Q: What does PBEsol give for Zr2VSi2Ge (Cmmm)?
A: The volume per atom is 16 Å³ per atom.

Task: estimate the AM05 result for ZnSiN2 (P3m1).
Answer: mh* (harmonic average over directions) 0.665 m0

Task: estimate the AM05 result for L12 TiPd3 (Pm-3m) (remark: doubtful: the average over energy may be far from the value at the Fermi level itself, and can even change the other way).
Answer: N(E) within ~0.2 eV of EF 0.579 states/eV per atom and mean Fermi speed 2.039 10⁵ m/s

Q: What does mBJ give for half-Heusler TaIrGe ((110) biaxial strain, ε = +1.6%)?
A: The computed smallest direct gap is 1.595 eV.

Q: What does r²SCAN give for AgAl7 (P2/m)?
A: The a-axis lattice constant is 4.835 Å, the cell parameter along the b axis is 2.872 Å, the lattice constant c is 9.454 Å, the mass per unit volume is 3.815 g/cm³, the mean nearest-neighbor separation is 2.807 Å and the ∠(a, c) of the conventional cell is 100.3 degrees.

Q: What does PBEsol give for HfPdAgAl (F-43m) (at p = 5 GPa)?
A: The softest optical mode frequency at q = 0 (negative if unstable) is 109.2 cm⁻¹.

Task: estimate the rVV10 result for SrTl2O2 (R-3m).
Answer: a-axis lattice constant 3.667 Å, lattice constant c 27.51 Å, mass per unit volume 8.218 g/cm³, mean nearest-neighbor separation 2.579 Å and mean bond length at the Tl site for 3-fold coordination 2.626 Å

Q: What does r²SCAN give for LaGeAl3 (I4mm)?
A: The out-of-plane (c-axis) ρλ product is 13.72 10⁻¹⁶ Ω m².

Q: What does PET-OMat-S (machine-learned potential) give for ordered Mg0.5Zn0.5Ga3 (P4/mmm)?
A: The elastic constant C11 is 48.79 GPa, the elastic constant C12 is 49.08 GPa, the elastic constant C13 is 42.53 GPa, the elastic constant C33 is 51.46 GPa and the elastic constant C44 is 4.55 GPa.

Task: estimate the LDA result for Mg4ZnCu3 (P4/mmm).
Answer: N(E) within ~0.2 eV of EF 0.261 states/eV per atom

Task: estimate the HSE06 result for W4RhAl5 (P4/m).
Answer: computed bandgap 0.0 eV

Q: What does PBEsol give for WPt3 (P63/mmc)?
A: The resistivity ρ at 300 K is 21 micro-ohm cm.

Task: estimate the r²SCAN result for V2In (I4/mmm) ((001) biaxial strain, ε = -1%) (remark: without LO-TO splitting).
Answer: highest optical phonon frequency at Γ 307 cm⁻¹

Task: estimate the revTPSS result for Ba2Al4Si3Sn (P-4m2).
Answer: N(E) within ~0.2 eV of EF 0.366 states/eV per atom

Task: estimate the MS-PBEl result for SiB (R3m) (in the unit cell of AlB).
Answer: N(E) within ~0.2 eV of EF 0.263 states/eV per atom and mean Fermi speed 13.38 10⁵ m/s

Q: What does HSE06 give for GeSb3 (R-3m) (remark: doubtful)?
A: The N(E) within ~0.4 eV of EF is 0.339 states/eV per atom and the ΔH_mix from the R-3m end members Sb and Ge is 35.51 meV/atom.

Q: What does DD-r²SCANH give for Cs2CaZn2Se3S (Cm)?
A: The computed smallest direct gap is 3.777 eV.

Q: What does B3PW91 give for Sr2PtH4 (I4/mmm)?
A: The volume per atom is 15 Å³ per atom.

Q: What does HSE06 give for WRu2Ni (P4/mmm) (+2% strain along [001], no Poisson relaxation) (remark: doubtful: differences from other cells or methods may come from unequal k-meshes, smearings or other settings)?
A: The softest optical mode frequency at q = 0 (negative if unstable) is 84.97 cm⁻¹.

Task: estimate the HSE06 result for Cd4BiTeSBr (I-4m2).
Answer: computed bandgap 0.0 eV

Q: What does LDA give for Ga3BP4 (P-4m2) ((001) biaxial strain, ε = +2.25%)?
A: The strain energy Es is 9.167 meV/atom and the avg. in-plane stress (+ = tension) is 3.647 GPa.

Task: estimate the r²SCAN result for AgCu2AsTe4 (I-42m).
Answer: volume per atom 28 Å³ per atom

Task: estimate the LDA result for ordered Ga0.75Al0.25P0.25Sb0.75 (Cm) (remark: doubtful: it includes the strain energy of another functional's geometry).
Answer: formation energy -0.2 eV per atom

Task: estimate the r²SCAN result for Nb5VMo2 (C2) (remark: without LO-TO splitting).
Answer: highest optical phonon frequency at Γ 244 cm⁻¹

Task: estimate the PBEsol result for WTiAl10 (P312).
Answer: elastic constant C33 229.3 GPa, elastic constant C44 83.98 GPa, ν_VRH 0.242, polycrystalline longitudinal sound velocity 6.844 km/s, transverse sound velocity vt of the polycrystalline aggregate 3.994 km/s and ΘD (elastic) 528.6 K

Q: What does HISS give for ordered CdS0.75Te0.25 (Pmn21)?
A: The me* is 0.16 m0.

Task: estimate the PBEsol result for c-BN (sheared by +4.5% between the [110] and [001] axes).
Answer: strain energy Es 16.92 meV/atom and stress in shear 20.49 GPa

Task: estimate the evGW@r²SCAN result for ordered In0.5Al0.5BN2 (I-4).
Answer: computed bandgap 4.5 eV

Q: What does HSE06 give for ordered Cs0.5Rb0.5LiSnS2 (Cm) (remark: doubtful: it relaxed to a cell whose proportions differ from the given one's by over 8%; without LO-TO splitting)?
A: The highest optical phonon frequency at Γ is 442 cm⁻¹.

Task: estimate the r²SCAN result for ordered In0.2Ga0.6Al0.2N (R3m) (remark: without LO-TO splitting).
Answer: highest optical phonon frequency at Γ 786 cm⁻¹

Q: What does HSE06 give for PdAuZn10 (C2/m)?
A: The computed bandgap is 0.0 eV.

Task: estimate the HSE06 result for PdPtGe (F-43m) (remark: doubtful: it includes the strain energy of another functional's geometry).
Answer: formation energy -0.6 eV per atom